First-principles data

* LaPdGe (space group P6$_{3}$/mmc): PBEsol formation energy -0.93 eV/atom
* Ba$_{2}$MgB$_{2}$S$_{6}$ (space group C2/m): PBEsol bulk modulus 45 GPa
* TaMo$_{5}$ (space group C2/m): HSE06 (remark: doubtful: it includes the strain energy of another functional's geometry) formation energy -0.09 eV/atom
* MoTa$_{2}$W$_{3}$ (space group Cmm2): PBEsol longitudinal speed of sound in a polycrystal 4.926 km/s, transverse speed of sound in a polycrystal 2.522 km/s, elastic Debye temperature 332.4 K
* KAlSbH (space group R3m): HSE06 calculated smallest direct gap 2.639 eV
* AuGeTaO$_{5}$ (space group C2/c): r²SCAN mean distance from the Au site to its 7 nearest neighbours 2.618 Å
* Mg$_{2}$CdZnS$_{4}$ (space group I$\bar{4}$2m): r²SCAN electron effective mass 0.23 m_e
* Mg$_{2}$CdZnTe$_{4}$ (space group Cm), uniaxially strained by +1.5% along [010], zero transverse strain: r²SCAN static dielectric constant 9.0